First-principles data

compound & case & method & remark & result \\
\hline
reaction cyclo[C(CH2CH3)CH2CH2CHCH]* → EtCpH* + H* on Ru(0001) & EtCpH: 1-ethylcyclopentadiene & RPBE//rev-vdW-DF2 & not checked against measurements & reaction energy for separately adsorbed reactants and products -0.34 eV \\
ZrCp(NMe2)3 adsorbed on hydroxylated monoclinic HfO2(-111), with 2.3 terminal OH and 2.3 bridging OH per nm² & coverage 0.76 per nm², intact & rev-vdW-DF2//r²SCAN+rVV10 & not checked against measurements & E_slab+ads − E_slab − E_ads,free -1.15 eV \\